Q: What does ωB97X-D3(BJ) give for the TS of the protolysis RuOF4(g) + HCl(g) → RuOClF3(g) + HF(g) (singlet PES)?
A: The absolute value of the imaginary frequency is 571 cm-1 and the sum of Hirshfeld charges on the atoms of the first reactant is -0.10 e.

Q: What does ωB97X-D3(BJ) give for the transition state of the gas-phase ligand exchange ScCp3 + Al(CH3)3 → Sc(CH3)Cp2 + Al(CH3)2Cp (singlet pathway, elementary step 1 of 2)?
A: The absolute value of the imaginary frequency is 88 cm-1 and the sum of Hirshfeld charges on the atoms of the first reactant is 0.09 e.

Q: What does ωB97X-D3(BJ) give for the IrF6 + Al(CH3)3 → Ir(CH3)F5 + Al(CH3)2F ligand-exchange transition state in the gas phase (quartet path, step 2 of 2)?
A: The absolute value of the imaginary frequency is 200 cm-1, the internuclear distance R(F–Al) of the additional bond between the two reactant fragments is 1.88 Å, the Mayer bond index of the additional F–Al bond joining the two reactants is 0.49, the sum of Hirshfeld charges on the atoms of the first reactant is -0.24 e and the total spin population on the atoms of the first reactant is 2.28.

Task: estimate the ωB97X-D3(BJ) result for the transition state of the gas-phase reaction MoF6 + Si(NH2)4 → Mo(NHSi(NH2)3)F5 + HF (singlet path; second reactant: a molecular model of an amino group; surface modeled: silicon nitride).
Answer: absolute value of the imaginary frequency 349 cm-1 and sum of Hirshfeld charges on the atoms of the first reactant -0.14 e

Task: estimate the ωB97X-D3(BJ) result for the Rh(CH2CHCH2)3 + SiH2Cl2 → RhH(CH2CHCH2)2 + SiHCl2CH2CHCH2 ligand-exchange transition state in the gas phase (singlet PES).
Answer: absolute value of the imaginary frequency 146 cm-1, internuclear distance R(Rh–Si) of the additional bond between the two reactant fragments 2.45 Å, Mayer bond index of the additional Rh–Si bond joining the two reactants 0.47 and sum of Hirshfeld charges on the atoms of the first reactant 0.24 e

Q: What does ωB97X-D3(BJ) give for the transition state of the gas-phase ligand exchange PtCl2(CO)2 + SiH2I2 → PtClI(CO)2 + SiH2ClI (singlet path)?
A: The absolute value of the imaginary frequency is 82 cm-1 and the sum of Hirshfeld charges on the atoms of the first reactant is 0.00 e.

Q: What does ωB97X-D3(BJ) give for the Pt(CH3)2(CO)2 + BH3 → PtH(CH3)(CO)2 + BH2CH3 ligand-exchange transition state in the gas phase (singlet PES)?
A: The absolute value of the imaginary frequency is 242 cm-1, the internuclear distance R(Pt–B) of the additional bond between the two reactant fragments is 2.47 Å, the Mayer bond index of the additional Pt–B bond joining the two reactants is 0.19 and the sum of Hirshfeld charges on the atoms of the first reactant is 0.29 e.

Q: What does ωB97X-D3(BJ) give for the transition state of the gas-phase ligand exchange Co(CH2CHCH2)(CO)3 + SiH3N(CH3)2 → Co(N(CH3)2)(CO)3 + SiH3CH2CHCH2 (on the triplet surface)?
A: The absolute value of the imaginary frequency is 51 cm-1, the sum of Hirshfeld charges on the atoms of the first reactant is 0.19 e and the total spin population on the atoms of the first reactant is 1.93.

Task: estimate the ωB97X-D3(BJ) result for the transition state of the gas-phase reaction Hf(CH3)2Cp2 + Si(OH)(OSiH3)3 → Hf(OSi(OSiH3)3)(CH3)Cp2 + CH4 (singlet path; second reactant: a molecular model of a lone silanol; surface modeled: silica).
Answer: absolute value of the imaginary frequency 296 cm-1, internuclear distance R(Hf–H) of the additional bond between the two reactant fragments 2.25 Å, Mayer bond index of the additional Hf–H bond joining the two reactants 0.14 and sum of Hirshfeld charges on the atoms of the first reactant 0.04 e

Q: What does ωB97X-D3(BJ) give for the transition state of the gas-phase protolysis Zn(CH3)2 + N2H4 → Zn(NH2NH)(CH3) + CH4 (singlet path)?
A: The absolute value of the imaginary frequency is 1542 cm-1, the internuclear distance R(Zn–H) of the additional bond between the two reactant fragments is 1.86 Å, the Mayer bond index of the additional Zn–H bond joining the two reactants is 0.15 and the sum of Hirshfeld charges on the atoms of the first reactant is 0.07 e.

Task: estimate the ωB97X-D3(BJ) result for the TS for the gas-phase reaction of MoCl5 with SiF(OSiH3)3 to give MoCl4F and SiCl(OSiH3)3 (doublet path; second reactant: a molecular model of a fluoride; surface modeled: silica).
Answer: absolute value of the imaginary frequency 110 cm-1, sum of Hirshfeld charges on the atoms of the first reactant 0.13 e and total spin population on the atoms of the first reactant 0.99

Q: What does ωB97X-D3(BJ) give for the transition state of the gas-phase oxidative addition Ir(acac) + NH3 → IrH(acac)(NH2) (singlet path; acac: acetylacetonate)?
A: The absolute value of the imaginary frequency is 1059 cm-1 and the sum of Hirshfeld charges on the atoms of the first reactant is 0.06 e.

Q: What does ωB97X-D3(BJ) give for the transition state of the gas-phase ligand exchange Al(CH3CH(CH3)O)(CH3)2 + SiH3N(CH3)2 → Al(CH3CH(CH3)O)(N(CH3)2)(CH3) + SiH3CH3 (singlet path)?
A: The absolute value of the imaginary frequency is 284 cm-1, the internuclear distance R(Al–Si) of the additional bond between the two reactant fragments is 2.74 Å, the Mayer bond index of the additional Al–Si bond joining the two reactants is 0.18 and the sum of Hirshfeld charges on the atoms of the first reactant is -0.01 e.

Task: estimate the ωB97X-D3(BJ) result for the first-order saddle point along the gas-phase silylation pathway from Zn(C2H5)2 + SiH2Cl2 to Zn(SiHCl2)(C2H5) + C2H6 (singlet PES).
Answer: absolute value of the imaginary frequency 1421 cm-1, internuclear distance R(Zn–Cl) of the additional bond between the two reactant fragments 2.51 Å, Mayer bond index of the additional Zn–Cl bond joining the two reactants 0.37, internuclear distance R(Zn–H) of the additional bond between the two reactant fragments 1.89 Å, Mayer bond index of the additional Zn–H bond joining the two reactants 0.16 and sum of Hirshfeld charges on the atoms of the first reactant 0.19 e

Task: estimate the ωB97X-D3(BJ) result for the transition state of the gas-phase abstraction Ir(EtCp)(cod) + OH → Ir(cyclo[CH2CH2CHCHCH2CHCHCH])(EtCp) + H2O (doublet path; cod: 1,5-cyclooctadiene).
Answer: absolute value of the imaginary frequency 647 cm-1, sum of Hirshfeld charges on the atoms of the first reactant 0.14 e and total spin population on the atoms of the first reactant 0.32

Q: What does ωB97X-D3(BJ) give for the transition state of the gas-phase protolysis Ir(MeCp)(chd) + HI → Ir(chd)I + MeCpH (singlet path; MeCpH: 1-methylcyclopentadiene, chd: 1,3-cyclohexadiene)?
A: The absolute value of the imaginary frequency is 160 cm-1 and the sum of Hirshfeld charges on the atoms of the first reactant is 0.58 e.

Task: estimate the ωB97X-D3(BJ) result for the transition state of the gas-phase reaction Al(CH3CH(CH3)O)(CH3)2 + HOSiH2OSiH2OH → Al(OSiH2OSiH2OH)(CH3CH(CH3)O)(CH3) + CH4 (singlet path; second reactant: a molecular model of a pair of neighbouring silanols; surface modeled: silica).
Answer: absolute value of the imaginary frequency 1266 cm-1, internuclear distance R(Al–H) of the additional bond between the two reactant fragments 1.81 Å, Mayer bond index of the additional Al–H bond joining the two reactants 0.17 and sum of Hirshfeld charges on the atoms of the first reactant 0.11 e

Task: estimate the ωB97X-D3(BJ) result for the transition state of the gas-phase silylation Mo((CH3)3CN)2(N(CH3)2)2 + Si2H6 → Mo((CH3)3CN)2(N(CH3)2)(SiH3) + SiH3N(CH3)2 (singlet PES).
Answer: absolute value of the imaginary frequency 122 cm-1, internuclear distance R(Mo–Si) of the additional bond between the two reactant fragments 2.94 Å, Mayer bond index of the additional Mo–Si bond joining the two reactants 0.26 and sum of Hirshfeld charges on the atoms of the first reactant 0.23 e

Q: What does ωB97X-D3(BJ) give for the first-order saddle point along the gas-phase silylation pathway from WF6 + Si2H6 to W(SiH3)F5 + SiH3F (singlet PES)?
A: The absolute value of the imaginary frequency is 215 cm-1, the internuclear distance R(W–Si) of the additional bond between the two reactant fragments is 3.03 Å, the Mayer bond index of the additional W–Si bond joining the two reactants is 0.24 and the sum of Hirshfeld charges on the atoms of the first reactant is -0.07 e.

Q: What does ωB97X-D3(BJ) give for the transition state of the gas-phase ligand exchange TiBr4 + SiH3N(CH3)2 → Ti(N(CH3)2)Br3 + SiH3Br (singlet PES)?
A: The absolute value of the imaginary frequency is 112 cm-1 and the sum of Hirshfeld charges on the atoms of the first reactant is -0.04 e.

Task: estimate the ωB97X-D3(BJ) result for the transition state of the gas-phase reaction WF6 + HOSiH2OSiH2OH → W(OSiH2OSiH2OH)F5 + HF (singlet path; path: proton relay through the neighboring OH; second reactant: a molecular model of a pair of neighbouring silanols; surface modeled: silica).
Answer: absolute value of the imaginary frequency 323 cm-1 and sum of Hirshfeld charges on the atoms of the first reactant -0.25 e

Task: estimate the ωB97X-D3(BJ) result for the TS for the gas-phase reaction of MoO2Br2 with SiH(OSiH3)3 to give MoH(O)2Br and SiBr(OSiH3)3 (singlet path; second reactant: a molecular model of a hydride; surface modeled: silica).
Answer: absolute value of the imaginary frequency 135 cm-1, internuclear distance R(Mo–Si) of the additional bond between the two reactant fragments 3.21 Å, Mayer bond index of the additional Mo–Si bond joining the two reactants 0.15 and sum of Hirshfeld charges on the atoms of the first reactant -0.03 e

Task: estimate the ωB97X-D3(BJ) result for the first-order saddle point along the gas-phase silylation pathway from ZrF4 + SiH4 to Zr(SiH3)F3 + HF (singlet PES).
Answer: absolute value of the imaginary frequency 393 cm-1 and sum of Hirshfeld charges on the atoms of the first reactant -0.05 e

Q: What does ωB97X-D3(BJ) give for the TS of MoCl5(g) + Si(OH)(OSiH3)3(g) → Mo(OSi(OSiH3)3)Cl4(g) + HCl(g) (doublet path; second reactant: a molecular model of a lone silanol; surface modeled: silica)?
A: The absolute value of the imaginary frequency is 973 cm-1, the sum of Hirshfeld charges on the atoms of the first reactant is 0.08 e and the total spin population on the atoms of the first reactant is 0.99.